{"compound": "Co7Hf4Ge6", "space_group": "Im-3m", "method": "r²SCAN", "field gradient Vzz (Hf) [×10²¹ V/m²]": 35.8, "field gradient's asymmetry (Hf)": 0.01, "quadrupole coupling size (Hf) [MHz]": 2918, "highest NQR line (Hf) [MHz]": 625, "field gradient Vzz (Ge) [×10²¹ V/m²]": 5.11, "field gradient's asymmetry (Ge)": 0.00}
{"compound": "K2VO8P2", "space_group": "P4bm", "method": "r2SCAN+U", "field gradient Vzz (K) [×10²¹ V/m²]": -1.91, "field gradient's asymmetry (K)": 0.10, "quadrupole coupling size (K) [MHz]": 2.79, "highest NQR line (K) [MHz]": 1.40, "field gradient Vzz (V) [×10²¹ V/m²]": 8.99, "field gradient's asymmetry (V)": 0.00}
{"compound": "Mg2AgGeTe4", "space_group": "I-42m", "method": "r2SCAN+rVV10", "field gradient Vzz (Ge) [×10²¹ V/m²]": -0.40, "field gradient's asymmetry (Ge)": 0.00, "quadrupole coupling size (Ge) [MHz]": 1.91, "highest NQR line (Ge) [MHz]": 0.319, "field gradient Vzz (Te) [×10²¹ V/m²]": 33.1, "field gradient's asymmetry (Te)": 0.03}
{"compound": "VCaSi4O11", "space_group": "Pna2_1", "method": "r2SCAN+U", "field gradient Vzz (Ca) [×10²¹ V/m²]": -1.64, "field gradient's asymmetry (Ca)": 0.40, "quadrupole coupling size (Ca) [MHz]": 1.62, "highest NQR line (Ca) [MHz]": 0.340, "field gradient Vzz (V) [×10²¹ V/m²]": 7.41, "field gradient's asymmetry (V)": 0.13}
{"compound": "MnNa2RbBr6", "space_group": "P1", "method": "r2SCAN+U+rVV10", "field gradient Vzz (Rb) [×10²¹ V/m²]": -1.79, "field gradient's asymmetry (Rb)": 0.55, "quadrupole coupling size (Rb) [MHz]": 5.77, "highest NQR line (Rb) [MHz]": 3.03, "field gradient Vzz (Mn) [×10²¹ V/m²]": -1.98, "field gradient's asymmetry (Mn)": 0.95}
{"compound": "InPdTi2", "space_group": "P4/mmm", "method": "r²SCAN", "field gradient Vzz (Ti) [×10²¹ V/m²]": 1.47, "field gradient's asymmetry (Ti)": 0.00, "quadrupole coupling size (Ti) [MHz]": 8.79, "highest NQR line (Ti) [MHz]": 1.88, "field gradient Vzz (Pd) [×10²¹ V/m²]": -6.01, "field gradient's asymmetry (Pd)": 0.00}
{"compound": "MoRb2S3", "space_group": "P-1", "method": "r2SCAN+rVV10", "field gradient Vzz (Mo) [×10²¹ V/m²]": -5.60, "field gradient's asymmetry (Mo)": 0.40, "quadrupole coupling size (Mo) [MHz]": 2.98, "highest NQR line (Mo) [MHz]": 0.868}
{"compound": "Pt2ScSr", "space_group": "P4/mmm", "method": "r²SCAN", "field gradient Vzz (Sr) [×10²¹ V/m²]": -6.55, "field gradient's asymmetry (Sr)": 0.00, "quadrupole coupling size (Sr) [MHz]": 48.3, "highest NQR line (Sr) [MHz]": 8.05, "field gradient Vzz (Sc) [×10²¹ V/m²]": 1.71, "field gradient's asymmetry (Sc)": 0.00}
{"compound": "Ga2ZnMg", "space_group": "Cmcm", "method": "r²SCAN", "field gradient Vzz (Mg) [×10²¹ V/m²]": -0.14, "field gradient's asymmetry (Mg)": 0.89, "quadrupole coupling size (Mg) [MHz]": 0.657, "highest NQR line (Mg) [MHz]": 0.177, "field gradient Vzz (Zn) [×10²¹ V/m²]": 0.53, "field gradient's asymmetry (Zn)": 0.32}
{"compound": "Ga2Zn2MgY", "space_group": "P-3m1", "method": "r²SCAN", "field gradient Vzz (Y) [×10²¹ V/m²]": 0.58, "field gradient's asymmetry (Y)": 0.00, "field gradient Vzz (Mg) [×10²¹ V/m²]": -0.41, "field gradient's asymmetry (Mg)": 0.00, "quadrupole coupling size (Mg) [MHz]": 1.97, "highest NQR line (Mg) [MHz]": 0.590}
{"compound": "Y2Rb3SbTe6", "space_group": "C2/m", "method": "r2SCAN+rVV10", "field gradient Vzz (Y) [×10²¹ V/m²]": 1.00, "field gradient's asymmetry (Y)": 0.01, "field gradient Vzz (Sb) [×10²¹ V/m²]": -3.13, "field gradient's asymmetry (Sb)": 0.01, "quadrupole coupling size (Sb) [MHz]": 41.1, "highest NQR line (Sb) [MHz]": 12.3}
{"compound": "O", "space_group": "P42/mnm", "method": "r2SCAN+rVV10", "field gradient Vzz (O) [×10²¹ V/m²]": 14.2, "field gradient's asymmetry (O)": 0.01, "quadrupole coupling size (O) [MHz]": 8.79, "highest NQR line (O) [MHz]": 2.64}
{"compound": "PdRhBaSb2", "space_group": "P4/nmm", "method": "r²SCAN", "field gradient Vzz (Pd) [×10²¹ V/m²]": 2.34, "field gradient's asymmetry (Pd)": 0.00, "quadrupole coupling size (Pd) [MHz]": 37.3, "highest NQR line (Pd) [MHz]": 11.2}
{"compound": "K2Mn2C12O12·2H2O", "space_group": "P21/c", "method": "r2SCAN+rVV10", "field gradient Vzz (K) [×10²¹ V/m²]": 1.04, "field gradient's asymmetry (K)": 0.67, "quadrupole coupling size (K) [MHz]": 1.52, "highest NQR line (K) [MHz]": 0.815, "field gradient Vzz (Mn) [×10²¹ V/m²]": 4.04, "field gradient's asymmetry (Mn)": 0.50}
{"compound": "La2Ag2Zn15", "space_group": "R-3m", "method": "r²SCAN", "field gradient Vzz (La) [×10²¹ V/m²]": -1.60, "field gradient's asymmetry (La)": 0.00, "quadrupole coupling size (La) [MHz]": 7.98, "highest NQR line (La) [MHz]": 1.71, "field gradient Vzz (Ag) [×10²¹ V/m²]": 2.21, "field gradient's asymmetry (Ag)": 0.00}
{"compound": "AgIrBa2N", "space_group": "P4/mmm", "method": "r2SCAN+rVV10", "field gradient Vzz (Ba) [×10²¹ V/m²]": -21.8, "field gradient's asymmetry (Ba)": 0.11, "quadrupole coupling size (Ba) [MHz]": 125, "highest NQR line (Ba) [MHz]": 62.4, "field gradient Vzz (Ag) [×10²¹ V/m²]": -3.15, "field gradient's asymmetry (Ag)": 0.00}